{"compound": "monoclinic GdNbO4", "system": "H(O) (4-fold site), 6.25% H substitution", "method": "DFT-PBEsol", "total spin magnetic moment of the cell [μ_B]": 27, "maximum local spin moment [μ_B]": 6.844}
{"compound": "rutile VO2", "system": "Ag(V), 1 in every 8 substituted", "method": "hybrid DFT (HSE06)", "density of states within about 0.4 eV of the Fermi energy [states/eV per atom]": 0.083, "spin polarization near the Fermi level [%]": 99.97, "total spin magnetic moment of the cell [μ_B]": 4, "maximum local spin moment [μ_B]": 0.954}
{"compound": "orthorhombic Cu2Zn3(100)", "space_group": "Fdd2, no. 43", "system": "film thickness 4.3 Å", "method": "DFT (r2SCAN)", "work function [eV]": 4.59}
{"compound": "RuPt8", "space_group": "I4/mmm", "system": "Rh substituting for Pt (next to 10 Pt and 2 Ru), 1 in 24", "method": "HISS", "density of states within about 0.4 eV of the Fermi energy [states/eV per atom]": 0.902}
{"compound": "monoclinic PtSn2V2Se10", "space_group": "Cm, no. 8", "system": "2D sheet, 1L nanosheet", "method": "rVV10", "remark": "not the ground state; doubtful", "cleaving energy [J/m²]": 0.43}
{"compound": "monoclinic LaScPd10Ge4", "space_group": "C2/m, no. 12", "method": "r2SCAN+rVV10", "remark": "doubtful: it includes the strain energy of another functional's geometry", "formation enthalpy [eV atom⁻¹]": -0.64}
{"compound": "triclinic Ag2CdSiS2Se2", "space_group": "P1, no. 1", "method": "HSE12s", "calculated bandgap [eV]": 1.84}
{"compound": "tetragonal ordered Sr0.8Ca0.2Te(110)", "space_group": "I4/mmm, no. 139", "system": "film thickness 9.8 Å", "method": "hybrid DFT (HSE06)", "ionization potential [eV]": 4.97}
{"compound": "monoclinic CuAg2AsS4", "space_group": "C2, no. 5", "method": "DFT (r2SCAN)", "ΔE_mix vs. I-42m Cu3AsS4 and I-42m Ag3AsS4 [meV atom⁻¹]": -3.687}
{"compound": "orthorhombic Cr2MoCo5", "space_group": "Cmmm, no. 65", "method": "hybrid DFT (HSE06)", "density of states within about 0.4 eV of the Fermi energy [states/eV per atom]": 0.632}
{"compound": "tetragonal CrPdAg2", "space_group": "P4/mmm, no. 123", "method": "optB86b-vdW", "density of states within about 0.4 eV of the Fermi energy [states/eV per atom]": 0.647, "spin polarization near the Fermi level [%]": 72.53, "maximum local spin moment [μ_B]": 3.726}
{"compound": "monoclinic K2H2VOF5", "space_group": "C2/c, no. 15", "system": "Vac(V)⁰, 44 atoms per supercell", "method": "DFT (r2SCAN)", "total spin magnetic moment of the cell [μ_B]": 3, "maximum local spin moment [μ_B]": 0.832}
{"compound": "BaZnIn3", "space_group": "I4mm", "method": "DFT (r2SCAN)", "cell parameter a [Å]": 4.780, "lattice parameter c [Å]": 12.00}
{"compound": "tetragonal Ag2InBS4(100)", "space_group": "I-4, no. 82", "system": "film thickness 13.9 Å", "method": "MS0", "electron affinity χ [eV]": 3.65}
{"compound": "hexagonal LaCu2Ga3", "space_group": "P6/mmm, no. 191", "system": "Sn(Ga), 1 in every 18 substituted", "method": "hybrid DFT (HSE06)", "density of states within about 0.4 eV of the Fermi energy [states/eV per atom]": 0.272}
{"compound": "hexagonal Hf4AuZnC2(11-20)", "space_group": "P-6m2, no. 187", "system": "film thickness 6.5 Å", "method": "hybrid DFT (HSE06)", "work function [eV]": 3.11}
{"compound": "tetragonal CaMg2Cu4(100)", "space_group": "I4/mmm, no. 139", "system": "film thickness 13.1 Å", "method": "DFT (r2SCAN)", "nearest-neighbor distance averaged over all atoms [Å]": 2.544, "film thickness measured between the outermost atomic centers [Å]": 11.98, "smallest interatomic separation [Å]": 2.338}
{"compound": "tetragonal ZrTa2N(100)", "space_group": "P4/nmm, no. 129", "system": "film thickness 8.2 Å", "method": "DFT (r2SCAN)", "work function [eV]": 3.49}
{"compound": "NpS", "space_group": "Fm-3m", "system": "(001) surface, 8.1 Å film", "method": "PBEsol+SOC", "density of states within about 0.2 eV of the Fermi energy [states/eV per atom]": 3.302, "maximum local spin moment [μ_B]": 3.355, "maximum absolute site-resolved orbital moment m_orb [μ_B]": 2.828}
{"compound": "fergusonite YNbO4", "space_group": "C2/c", "system": "Se substituting for O (3-fold site), 1 in 16", "method": "hybrid DFT (HSE06)", "calculated largest spacing between adjacent energy levels near the Fermi level [eV]": 3.440, "calculated energy gap between occupied and unoccupied states [eV]": 3.440, "lab value": "undoped YNbO4 (C2/c): optical gap = 4.3 eV (luminescence excitation spectrum)"}
{"compound": "trigonal SrAu2AgZn2(11-20)", "space_group": "P-3m1, no. 164", "system": "film thickness 4.5 Å", "method": "optPBE-vdW", "remark": "doubtful", "density of states within about 0.2 eV of the Fermi energy [states/eV per atom]": 0.340}
{"compound": "tetragonal Rh3Al", "space_group": "P4/mbm, no. 127", "system": "Pb(Al), 1 in every 8 substituted", "method": "SOGGA", "remark": "doubtful: it includes the strain energy of another functional's geometry", "substitution energy [eV]": 2.58}
{"compound": "Sc6IrCo5", "space_group": "Cmmm", "system": "(010) surface, 13.1 Å film", "method": "vdW-DF-cx", "density of states within about 0.2 eV of the Fermi energy [states/eV per atom]": 0.825, "maximum local spin moment [μ_B]": 0.494}
{"compound": "monoclinic BiSb3S6", "space_group": "P21/m, no. 11", "system": "Hg(Sb) (site 1 of 3), 1 in every 12 substituted", "method": "r2SCAN+rVV10", "substitution energy [eV]": 1.10}